Computed values

Task: estimate the DFT (PBE) result for Ba2ZrTiO6 [Pmm2] (remark: doubtful).
Answer: volume 14.3 A^3/atom

Task: estimate the revPBE result for CuGaO2 [P3m1] (remark: doubtful: the average over energy may be far from the value at the Fermi level itself, and can even change the other way).
Answer: near-Fermi-level density of states (DOS, window half-width ≈ 0.2 eV) 0.446 states/eV per atom